Calculated properties

PET-OMat-S (machine-learned potential) run on PbCd2Sn2Te5 in Cm (remark: doubtful: the cell and its end members may not have kept one structure) finished: formation energy referenced to the I4/m phases of PbSn₄Te₅ and PbCd₄Te₅ = -0.889 meV per atom